DFT results

Crystal & Space group & System & Method & Remark & Result \\
\hline
MnSe2 (manganese selenide) & Pa-3, #205 & under biaxial strain of +1% in the (001) plane & MACE-MPA-0 (machine-learned potential) & not the ground state & elastic strain energy 1.491 meV/atom; mean in-plane stress σ∥ (positive = tensile) 1.233 GPa \\
anti-CdCl2-type Cs2O & R-3m & +2.4% biaxial strain in the (0001) plane, other dimensions held & r2SCAN+D3(BJ) & - & elastic strain energy 3.936 meV/atom; mean in-plane stress σ∥ (positive = tensile) 0.756 GPa \\
Zn5Se3Te2 & Imm2, #44 & -1% uniaxial strain parallel to [001] & SevenNet-0 (machine-learned potential) & - & elastic strain energy 0.231 meV/atom; σ (uniaxial, tension positive) -0.282 GPa \\
KCuH3 & I4/mcm & +2.4% uniaxial strain along [110] & DFT-r2SCAN & doubtful: the cells may differ in a second way, such as a distortion that only some of them made, so their differences needn't come from the stated change & elastic strain energy -2.976 meV/atom; σ (uniaxial, tension positive) 0.031 GPa \\
Sc4AlN5 (scandium aluminum nitride) & R-3m, #166 & biaxially strained by -3.6% in the (0001) plane, cell otherwise fixed & DFT-PBE & - & elastic strain energy 50.81 meV/atom; mean in-plane stress σ∥ (positive = tensile) -22.33 GPa \\
HfTi2VO8 (hafnium titanium vanadium oxide) & Pmmm, #47 & -3% uniaxial strain parallel to [001] & CHGNet 0.3.0 (machine-learned potential) & - & elastic strain energy 10.86 meV/atom; σ (uniaxial, tension positive) -10.60 GPa \\
YCd4PO4 & P4/mmm, #123 & under biaxial strain of +2.4% in the (001) plane & DFT-PBE & - & elastic strain energy 11.33 meV/atom; mean in-plane stress σ∥ (positive = tensile) 4.252 GPa \\
Mg2CdZn3O6 (magnesium cadmium zinc oxide) & R3, #146 & +2.4% strain along [0001], no Poisson relaxation & PET-OMat-S (machine-learned potential) & - & elastic strain energy 3.707 meV/atom; σ (uniaxial, tension positive) 3.825 GPa \\
SnSi4C5 & P3m1, #156 & under biaxial strain of -3.6% in the (0001) plane & GFN1-xTB (tight binding) & - & elastic strain energy 50.14 meV/atom; mean in-plane stress σ∥ (positive = tensile) -20.20 GPa \\
rutile GeO2 & P42/mnm & +2% biaxial strain in the (100) plane, other dimensions held & rigid-ion Morse (force field) & - & elastic strain energy 15.35 meV/atom; mean in-plane stress σ∥ (positive = tensile) 12.53 GPa \\
Ga4AsPSb2 & P-4m2, #115 & +1.12% [110]/[001] shear strain & DFT-PBE & - & elastic strain energy 0.420 meV/atom; shear component of the stress tensor 0.461 GPa \\
rock-salt AgF & - & +2.4% strain along [001], no Poisson relaxation & PET-MAD-S 1.6 (machine-learned potential) & - & elastic strain energy 2.561 meV/atom; σ (uniaxial, tension positive) 2.099 GPa \\
Ti2N2O & Cmc2_1, #36 & +2.4% [100]/[001] shear strain & DFT (LDA) & - & elastic strain energy 0.612 meV/atom; shear component of the stress tensor 0.515 GPa \\
HfZr3O8 & P-4m2 & -2.4% uniaxial strain along [001] & DFT-PBEsol & - & elastic strain energy 6.880 meV/atom; σ (uniaxial, tension positive) -8.319 GPa \\
MgZnTe2 (magnesium zinc telluride) & P3m1, #156 & under biaxial strain of +3% in the (11-20) plane & CHGNet 0.3.0 (machine-learned potential) & - & elastic strain energy 7.075 meV/atom; mean in-plane stress σ∥ (positive = tensile) 1.261 GPa \\
AlN (aluminum nitride) & - & under biaxial strain of +0.5% in the (0001) plane & DFT-PBEsol & - & elastic strain energy 0.689 meV/atom; mean in-plane stress σ∥ (positive = tensile) 2.221 GPa \\